First-principles data

Ge4Te3S (space group No. 221) | DFT (PBE) | bulk modulus 51 GPa
CaZrAl2Pb2 (space group No. 107), (100) surface plane, slab thickness = 6.4 Å | DFT (LDA) | mean distance to the nearest neighbour 2.930 Å | distance between the film's outermost nuclei 4.813 Å | shortest distance between two atoms 2.853 Å
CoNi6 (space group No. 12), (100) surface plane, slab thickness = 5.0 Å | PET-OMat-S (machine-learned potential) | surface energy 2.33 J/m²
Cs2TiPS (space group P2/m), Se substituting for P, 1 in 5 | DFT (PBE) (remark: doubtful) | spin polarisation near the Fermi level 41.85 % | net spin moment of the cell 7.34 μB
PdNiGe2 (space group No. 31), (100) surface plane, slab thickness = 5.3 Å | DFT (PBEsol) | density of states within about 0.2 eV of the Fermi level 0.463 states/eV per atom
SbOBr (antimony oxybromide), two-dimensional (2D) nanosheet | DFT (r2SCAN) | computed band gap 2.07 eV
W6PS5Se6, two-dimensional (2D) nanosheet, middle impurity pair | DFT (PBE) (remark: doubtful) | ionization potential 5.04 eV
MgZn2O3 (space group No. 44), (010) surface plane, slab thickness = 9.7 Å | DFT (PBEsol) | surface energy 1.07 J/m²